rev-vdW-DF2 gives atomic O on the Al/Ru-terminated RuAl(110) surface (1.3 O atoms/nm², most stable site) (remark: this method missed its lab check on pure metals) an adsorption energy (O taken from gaseous H2O minus H2, negative if exothermic) of -0.83 eV. RPBE-D3(0) on r2SCAN+rVV10 geometries gives one H2 molecule on free-standing monolayer 1H-MoSe2 with a vacancy of one Mo and three of its Se neighbours (cut from the upper face) (remark: r2SCAN+rVV10 missed its lab check on the few such cases measured; the defect has reconstructed, with an atom moved to another site; the molecule can also react with the sheet) an adsorption energy (in its physisorption well on the upper side, negative if bound) of -0.086 eV. r2SCAN+rVV10 on rescaled rev-vdW-DF2 geometries predicts that atomic H on the Si/Ti-terminated C54-TiSi2(131) surface (axis order a < b < c, 1.4 H·nm⁻², most stable site) (remark: the same calculation in rev-vdW-DF2 missed its lab check on pure metals) has an adsorption energy (H taken from gaseous ½ H2, negative if exothermic) of -0.29 eV. rev-vdW-DF2 gives S_ad on TiSi(210) (mixed Si/Ti termination) (axes b < c < a, 1.0 S atoms/nm², most stable site) (remark: this method missed its lab check on pure metals) an adsorption energy (S taken from gaseous H2S minus H2, negative if exothermic) of -2.06 eV. RPBE on rescaled rev-vdW-DF2 geometries predicts that F_ad on the (111) face of Mo (1.9 F/nm², most stable site) (remark: the same calculation in rev-vdW-DF2 missed its lab check on pure metals) has an adsorption energy (F taken from gaseous HF minus ½ H2, negative if exothermic) of -1.27 eV. r2SCAN+rVV10 predicts that one Ar atom on free-standing monolayer h-BN with a 13-atom hole (the three rings about one B) whose 9 rim atoms each carry one H (remark: r2SCAN+rVV10 missed its lab check on the few such cases measured) has an adsorption energy (in its physisorption well, negative if bound) of -0.145 eV. RPBE//r2SCAN+rVV10 predicts that the reaction InCl(g) → InCl* (adsorption of a growth species) on clean GaAs(111)A-2×2 (1.66 nm² cell) (remark: not checked against measurements) has an adsorption energy (negative if bound) of 0.00 eV. RPBE on rescaled rev-vdW-DF2 geometries predicts that Cl(ads) on the Si-terminated (101̄2) face of TaSi₂ (1.0 Cl/nm², most stable site) (remark: the same calculation in rev-vdW-DF2 missed its lab check on pure metals; a host atom moved far off its site) has an adsorption energy (Cl taken from gaseous HCl minus ½ H2, negative if exothermic) of -0.79 eV.